compound & symmetry & functional & extinction coefficient at 193 nm & long-wavelength refractive index (mean over directions) \\
\hline
Rb2TlCl5 (rubidium thallium chloride) & I4mm & AM05 & 0.211 & 1.646 \\